First-principles data

OsAl2 (I4/mmm), -0.8% biaxial strain in the (001) plane by PET-OMAD-S (machine-learned potential) → wavenumber of the lowest-lying optical phonon at the Brillouin zone centre (negative if imaginary) 243.9 cm⁻¹
Au2PdInSn4 (Pmn21), at 0.5 GPa by DFT (r2SCAN) → V/N 23.6 Å^3/atom
ordered In0.2Al0.8P (R3m), -0.5% uniaxial strain along [0001] by DFT (PBE) → theoretical bandgap 1.19 eV
ordered W0.75Mo0.25S0.5Se1.5 (P3m1), -1% uniaxial strain along [1-100] by PBE+D3(BJ) → V/N 19.1 Å^3/atom